First-principles data

| compound | case | method | remark | reaction barrier with respect to the adsorbed reactant [eV] | transition-state energy relative to the separated reactants [eV] | reverse reaction barrier with the products still adsorbed [eV] | overall barrier height with desorption, max(Ej − Ei) for state j after state i [eV] |
|---|---|---|---|---|---|---|---|
| α-cristobalite SiO2(101) with 4.9 F per nm² | ligand transfer F* + CCl4 → Cl* + CFCl3, which hands Cl to a top Si atom (originally bonded to 3 O and 1 F), 1.63 nm² cell | HSE06-D3(BJ)//r2SCAN+rVV10 with a ωB97M-V cluster correction | r2SCAN+rVV10 missed its lab check on barriers; the saddle may be that of another motion | 2.61 | 2.23 | 2.31 | 2.61 |